First-principles data

HSE06@PBE gives a neutral Si_Sn center in monoclinic Sn2GeSiO8 (C2/m, #12) (supercell of 36 atoms) a computed widest gap in the density of states around E_F of 3.192 eV and a computed HOMO-LUMO gap of 3.192 eV.
GGA-PBE predicts that a (010)-oriented monoclinic Ba2LaTaO6 surface (C2/m, #12) (t_film = 12.1 Å) has an E_vac − E_VBM of 4.6 eV.